Computed values

compound & method & remark & thermochemical threshold at 0 K [eV] \\
\hline
gas-phase dissociative ionization e⁻ + HfEtCl3 → HfCl3⁺ + C2H5 + 2 e⁻ & PBE0-D3(BJ)//ωB97X-D3(BJ) & not checked against measurements & 10.84 \\
the gas-phase dissociative electron attachment e⁻ + BMe2(OH) → BMe2⁻ + OH & CCSD(T)//ωB97X-D3(BJ) & not checked against measurements & 6.23 \\